Simulation summary

At the r2SCAN+rVV10 level, Hg2AsCl2 (C2/m) shows an electron mass (at 10° from c) of 0.26 m_e, an electron mass (along b) of 0.29 m_e and an electron mass (at 10° from the normal to the bc plane) of 0.36 m_e.